Calculated properties

| Compound | Case | Method | Length of the shorter of the two new Si–Si bonds in the product [Å] | Newly formed Si–Si bond length in the product (longer of two) [Å] |
|---|---|---|---|---|
| otherwise chlorine-terminated Si(001) 2x1 surface | reaction SiH2(g) → SiH2* (addition to dangling bonds; the Si atom bridges the two sites) at the two atoms of one dimer (bare Si and bare Si), A = 2.36 nm² per surface cell | r²SCAN+rVV10 | 2.32 | 2.32 |